DFT results

[DFT-r2SCAN] amorphous HfSiO4, iron dopant on a hafnium site, site-averaged, EF at the VBM, referenced to bcc Fe and hcp Hf (remark: the same calculation in HSE06 failed its lab check; a learned potential made the glass): formation energy E^f[X^q] at q = +1 = 7.50 eV, formation energy E^f[X^q] at q = 0 = 7.44 eV, formation energy E^f[X^q] at q = -1 = 8.60 eV, formation energy E^f[X^q] at q = -2 = 11.74 eV, formation energy E^f[X^q] at q = -3 = 16.51 eV
[DFT-HSE06] amorphous SnO2, O vacancy, mean over sites, Fermi level at the valence band's top, against O2 molecules (remark: this method failed its lab check; a learned potential made the glass; only 2 of 6 sites gave a value; the carrier often lies away from the defect): formation energy E^f[X^q] at q = -2 = 9.24 eV
[DFT-HSE06] amorphous Si4O5N2, O vacancy, mean over sites, Fermi level at the valence band's top, against O2 molecules (remark: this method failed its lab check in oxides; a learned potential made the glass; HSE06 spreads holes too much in silica): formation energy E^f[X^q] at q = +2 = 3.57 eV, formation energy E^f[X^q] at q = +1 = 4.71 eV, formation energy E^f[X^q] at q = 0 = 5.01 eV, formation energy E^f[X^q] at q = -1 = 9.77 eV, formation energy E^f[X^q] at q = -2 = 13.95 eV
[DFT-r2SCAN] amorphous GeO2, hafnium dopant on a germanium site, averaged over sites, EF − Ev = 0, reservoirs hcp Hf and elemental Ge (remark: the same calculation in HSE06 failed its lab check; a learned potential made the glass; only 2 of 6 sites gave a value): formation energy E^f[X^q] at q = -1 = -0.52 eV
[DFT-HSE06] amorphous Ga2O3, hydrogen dopant on an oxygen site, site-averaged, EF at the VBM, chemical potentials referenced to molecular H2 and O2 (remark: this method failed its lab check; a learned potential made the glass): formation energy E^f[X^q] at q = +1 = 0.61 eV, formation energy E^f[X^q] at q = 0 = 5.19 eV, formation energy E^f[X^q] at q = -1 = 8.26 eV
[DFT-r2SCAN] amorphous Al2O3, zirconium dopant on an aluminum site, configurational average over sites, EF − E_VBM = 0 eV, elemental reservoirs ω-Zr (P6/mmm) and fcc Al (Fm-3m) (remark: the same calculation in HSE06 failed its lab check; a learned potential made the glass): formation energy E^f[X^q] at q = +1 = -2.56 eV, formation energy E^f[X^q] at q = 0 = 1.18 eV, formation energy E^f[X^q] at q = -1 = 5.28 eV
[DFT-HSE06] amorphous LaAlO3, hydrogen interstitial, site mean, εF = ε_VBM, chemical potential taken from the total energy of the H2 molecule (remark: this method failed its lab check; a learned potential made the glass): formation energy E^f[X^q] at q = +1 = -3.19 eV, formation energy E^f[X^q] at q = 0 = 1.57 eV, formation energy E^f[X^q] at q = -1 = 3.95 eV
[DFT-r2SCAN] amorphous InGaZnO4, tungsten dopant on a gallium site, average over sites, Fermi level at the valence band maximum, μ_W from bcc W and μ_Ga from alpha-Ga (remark: the same calculation in HSE06 failed its lab check; a learned potential made the glass): formation energy E^f[X^q] at q = +3 = -4.66 eV, formation energy E^f[X^q] at q = +2 = -2.56 eV, formation energy E^f[X^q] at q = +1 = -1.32 eV
[DFT-HSE06] amorphous Si2N2O, O on N's site, mean over sites, Fermi level at the valence band's top, against O2 molecules and N2 molecules (remark: this method failed its lab check in oxides; a learned potential made the glass; a lower structure may be missing): formation energy E^f[X^q] at q = +1 = -3.64 eV, formation energy E^f[X^q] at q = 0 = -0.65 eV
[DFT-HSE06] amorphous La2O3, interstitial oxygen, site mean, εF = ε_VBM, chemical potential taken from the total energy of the O2 molecule (remark: this method failed its lab check; a learned potential made the glass): formation energy E^f[X^q] at q = +1 = -1.04 eV, formation energy E^f[X^q] at q = 0 = -0.14 eV, formation energy E^f[X^q] at q = -1 = 1.89 eV, formation energy E^f[X^q] at q = -2 = 3.02 eV
[DFT-r2SCAN] amorphous ZrO2, chlorine interstitial, site mean, εF = ε_VBM, chemical potential taken from the total energy of the Cl2 molecule (remark: the same calculation in HSE06 failed its lab check; a learned potential made the glass): formation energy E^f[X^q] at q = +1 = 0.26 eV, formation energy E^f[X^q] at q = 0 = 1.47 eV, formation energy E^f[X^q] at q = -1 = 2.11 eV
[DFT-r2SCAN] amorphous TiO2, cerium dopant on a titanium site, averaged over sites, EF = E_VBM, chemical potentials from fcc Ce and ω-phase Ti (remark: the same calculation in HSE06 failed its lab check; a learned potential made the glass): formation energy E^f[X^q] at q = +1 = -0.48 eV, formation energy E^f[X^q] at q = 0 = -0.12 eV, formation energy E^f[X^q] at q = -1 = 2.39 eV